Calculated properties

We ran HSE06 on r2SCAN+rVV10 geometries on the tetragonal (P42/nmc) phase of ZrO₂ doped with Ca on 3.12% of cation sites, with 1.56% of the O sites vacant for charge compensation (clamped to the polar phase's (001) plane at -2% biaxial strain, in its own lowest orientation, one quasi-random Zr31CaO63 cell) (remark: not checked against measurements) and found that its HOMO energy relative to the polar Pca2_1 film, anion-aligned is -0.02 eV and its E_CBM − E_CBM(polar Pca21 film), aligned at the anions is 0.41 eV.
We ran HSE06 on r2SCAN+rVV10 geometries on polar orthorhombic (Pca21) Hf₀.₅Zr₀.₅O₂ with Mg on 3.12% of the cation sites and compensating vacancies on 1.56% of the O sites (clamped to the polar phase's (111) plane at -2% biaxial strain, in its own lowest orientation, one quasi-random Zr16Hf15MgO63 cell) (remark: not checked against measurements) and found that its HOMO energy relative to the polar Pca2_1 film, anion-aligned is 0.00 eV and its E_CBM − E_CBM(polar Pca21 film), aligned at the anions is 0.00 eV.
We ran HSE06 on r2SCAN+rVV10 geometries on the monoclinic polymorph of HfO₂ (space group P21/c) (clamped to the polar phase's (101) plane at -1% biaxial strain, in its own lowest orientation) (remark: not checked against measurements; the monoclinic phase is strongly distorted) and found that its HOMO energy relative to the polar Pca2_1 film, anion-aligned is -0.17 eV and its E_CBM − E_CBM(polar Pca21 film), aligned at the anions is 0.04 eV.
When tetragonal (P42/nmc) Hf0.5Zr0.5O2 with Ca on 3.12% of the cation sites and compensating vacancies on 1.56% of the O sites (clamped to the polar phase's (111) plane at -3% biaxial strain, in its own lowest orientation, one quasi-random Zr16Hf15CaO63 cell) is calculated with HSE06 on r2SCAN+rVV10 geometries (remark: not checked against measurements; the tetragonal cell is distorted, and is tetragonal only on average), the HOMO energy relative to the polar Pca2_1 film, anion-aligned is -0.06 eV and the E_CBM − E_CBM(polar Pca21 film), aligned at the anions is -0.15 eV.
When monoclinic (P21/c) ZrO2 with Sr on 3.12% of the cation sites and compensating vacancies on 1.56% of the O sites (clamped to the polar phase's (001) plane at -1% biaxial strain, in its own lowest orientation, one quasi-random Zr31SrO63 cell) is calculated with HSE06 on r2SCAN+rVV10 geometries (remark: not checked against measurements), the HOMO energy relative to the polar Pca2_1 film, anion-aligned is -0.07 eV and the E_CBM − E_CBM(polar Pca21 film), aligned at the anions is 0.07 eV.
When the tetragonal polymorph of ZrO₂ (P42/nmc) with silicon replacing 6.25% of the host cations (clamped to the polar phase's (111) plane at 0% biaxial strain, in its own lowest orientation, one quasi-random Zr30Si2O64 cell) is calculated with HSE06 on r2SCAN+rVV10 geometries (remark: not checked against measurements), the HOMO energy relative to the polar Pca2_1 film, anion-aligned is -0.15 eV and the E_CBM − E_CBM(polar Pca21 film), aligned at the anions is 0.20 eV.
When antipolar orthorhombic (Pbca) HfO2 with Ca on 3.12% of the cation sites and compensating vacancies on 1.56% of the O sites (clamped to the polar phase's (001) plane at 0% biaxial strain, in its own lowest orientation, one quasi-random Hf31CaO63 cell) is calculated with HSE06 on r2SCAN+rVV10 geometries (remark: not checked against measurements), the HOMO energy relative to the polar Pca2_1 film, anion-aligned is -0.09 eV and the E_CBM − E_CBM(polar Pca21 film), aligned at the anions is 0.16 eV.
We ran HSE06 on r2SCAN+rVV10 geometries on polar orthorhombic (Pca21) ZrO₂ with Ge on 6.25% of the cation sites (clamped to the polar phase's (001) plane at +1% biaxial strain, in its own lowest orientation, one quasi-random Zr30Ge2O64 cell) (remark: not checked against measurements) and found that its HOMO energy relative to the polar Pca2_1 film, anion-aligned is -0.01 eV and its E_CBM − E_CBM(polar Pca21 film), aligned at the anions is -0.01 eV.
We ran HSE06 on r2SCAN+rVV10 geometries on monoclinic (P21/c) ZrO2 with Ti on 6.25% of the cation sites (clamped to the polar phase's (111) plane at -1% biaxial strain, in its own lowest orientation, one quasi-random Zr30Ti2O64 cell) (remark: not checked against measurements; the monoclinic phase is strongly distorted) and found that its HOMO energy relative to the polar Pca2_1 film, anion-aligned is -0.21 eV and its E_CBM − E_CBM(polar Pca21 film), aligned at the anions is 0.15 eV.
We ran HSE06 on r2SCAN+rVV10 geometries on ZrO₂:Mg (3.12 cat%) in the monoclinic P21/c phase with compensating V_O on 1.56% of sites (clamped to the polar phase's (001) plane at +1% biaxial strain, in its own lowest orientation, one quasi-random Zr31MgO63 cell) (remark: not checked against measurements) and found that its HOMO energy relative to the polar Pca2_1 film, anion-aligned is -0.07 eV and its E_CBM − E_CBM(polar Pca21 film), aligned at the anions is -0.07 eV.